Calculated properties

r2SCAN meta-GGA gives Si replacing Al at the coincidence heterointerface of RuAl(110) and the Ti-terminated (111) face of TiN (substituting on the most compressed Al site, one solute atom per 1.64 nm², matched at 13:21 surface cells, rotated by 11.3°, TiN strained by 1.7% and -1.2%) (remark: not checked against measurements; an idealized interface, with no sites tried inside the TiN) a segregation energy from a substitutional site in bulk RuAl (negative if bound) of 0.23 eV.